Simulation summary

LAK on r²SCAN geometries predicts that an O atom (bonded to 1 In, 1 Ga and 1 Zn at 1.80 to 2.12 Å) in amorphous In-Ga-Zn oxide (In:Ga:Zn = 1:4:1) (defect-free, quenched sample 1) (remark: such values missed their lab check; a learned potential made the glass) has a NQCC C_Q for ¹⁷O of 3.77 MHz.
B2GP-PLYP-D3(BJ)//ωB97X-D3(BJ) gives the gas-phase dissociation ZnCpMe → ZnCp + CH3 (remark: not checked against measurements) a BDE(0 K) of 2.97 eV.
HSE gives interstitial B in WO3 in P21/c (remark: a lower state may be missing; a less sure level; not converged with the cell's size; the host's gap is unsure; this method missed its lab check) a transition level ε(+2/+3) measured from the VBM of 2.23 eV and a transition level ε(+2/+3) measured down from the CBM of 0.87 eV.
optB88-vdW//rev-vdW-DF2 gives Ti(CH3CH(CH3)O)2 adsorbed on Si-terminated C49-TiSi2(021) (axes a < c < b) (remark: the same calculation in rev-vdW-DF2 missed its lab check; the surface itself rearranges) an energy of formation from Ti(s), CH4(g), H2O(g) and H2(g) of -0.13 eV.
r²SCAN-D4//PBE0-D3(BJ) gives the gas-phase reaction PdMe2(PMe3)2 → PdMe2(PMe3) + PMe3 (remark: not checked against measurements) a BDE_298 of 144.9 kJ/mol.
GGA-PBEsol predicts that the surface step with line direction [001] on the (110) plane of cubic W in Im-3m (no reconstruction, monolayer-high, from the (310) vicinal surface with 4.5 Å wide terraces) has a step relaxation energy per period (unrelaxed minus relaxed) of 244 meV, an excess broken bonds over the flat terrace per repeat unit of the step edge (bond length ≤ 3.28 Å) of 2, a step-edge repeat length of 3.16 Å and a height of the surface step of 2.23 Å.
harmonic transition-state theory on RPBE//rev-vdW-DF2 predicts that CH2CHCCH2(a) → CH2CHCCH(a) + H(a) on the Mo(110) facet has a log10(kf/s⁻¹) at 200 °C of 11.0, a log10(kf/s⁻¹) at 300 °C of 11.4, a log10(kf/s⁻¹) at 400 °C of 11.7 and a common logarithm of the rate constant of the back reaction in s⁻¹ per site, at 300 °C and unit coverages of 4.5.
ωB97M-V//ωB97X-D3(BJ) predicts that the entrance-channel complex for gas-phase formation of Al(SiF2CH3)(CH3)Cl from Al(CH3)2Cl and SiF2 by insertion (2S+1 = 1) (remark: not checked against measurements) has an enthalpy at 298 K with respect to the infinitely separated reactants of -78.3 kJ/mol.
rev-vdW-DF2 on r²SCAN+rVV10 geometries predicts that one In atom on a substrate-free 1T-TiS2 single layer with an isolated S vacancy in the upper atomic plane of S (remark: not checked against measurements; a trap on the path costs more to leave) has a penetration barrier from above, relative to the landing site of 2.57 eV and an energy barrier for penetration through the sheet from below, measured from the landing site of 2.83 eV.
r²SCAN+rVV10 predicts that a substrate-free brookite-type TiO2 film ((100) orientation, 6 cation layers) (hkl in the 9.2 × 5.4 × 5.1 Å cell setting, 3 HF/28 Å² adsorbed on each face) (remark: not checked against measurements) has an in-plane surface stress τ in the direction of the 5.12 Å cell vector (positive in tension) of -0.83 N/m, a surface stress τ transverse to the 5.12 Å unit-cell edge (τ > 0 tensile) of -0.71 N/m and a shear surface stress along the 5.12 Å cell edge (absolute value) of 0.00 N/m.
r²SCAN predicts that interstitial Rh in β-Si3N4 in P63/m (charge -1) has an average partial charge from Bader analysis of 2 nitrogen atoms 2.4 Å away from the defect center of -2.29 e, a net atomic charge from Bader analysis for one Si atom 2.5 Å from the center of the defect of 2.95 e, a net atomic charge from Bader analysis for one N atom 2.5 Å from the center of the defect of -2.31 e, a net atomic charge from Bader analysis for one Si atom 2.6 Å from the center of the defect of 2.99 e, a net atomic charge from Bader analysis for one Si atom 2.7 Å from the center of the defect of 3.03 e and an average partial charge from Bader analysis of 4 nitrogen atoms 2.9 Å away from the defect center of -2.31 e.
ωB97X-D3(BJ) gives gaseous Ti(OMe)3(SMe) (name: (methanethiolato)trimethoxotitanium) a widest angle at titanium between Ti–O and Ti–S bonds of 109 degrees.
DD-PBE0 gives interstitial H in amorphous In-Ga-Zn oxide (In:Ga:Zn = 4:1:1) (174-atom sample no. 6, Fermi level at the conduction band minimum, against ½H2) (remark: a learned potential made the glass; not checked against measurements) a minimum formation energy among the sites for charge +1 of -1.53 eV and an energy of formation at the most favourable site (charge -1, only the hydride included at -1) of 0.49 eV.
LAK on r²SCAN geometries gives an O atom (bonded to 4 Zn at 1.94 to 2.08 Å) in amorphous InZnO_x (In/Zn = 1/3) (no defects, quench #1) (remark: such values missed their lab check; a learned potential made the glass; the sign means little, as η is near 1) a NQCC C_Q for ¹⁷O of 1.32 MHz.
r²SCAN predicts that Al at the Σ3 (112)[1-10] symmetric tilt grain boundary in fcc Rh (most stable interstitial site, one solute atom per 0.71 nm²) (remark: this method missed its lab check) has an energy of the segregated solute minus that of the solute on a substitutional site in bulk Rh of 1.48 eV.
r²SCAN predicts that rock salt TeY in Fm-3m (r2SCAN-relaxed structure) (remark: without dispersion, so weakly bound layers or chains may lie too far apart; the lattice has imaginary phonons at 295 K in one or more functionals) has a ρ₀λ figure of merit in the constant-mean-free-path approximation of 12.1 ×10⁻¹⁶ Ω m².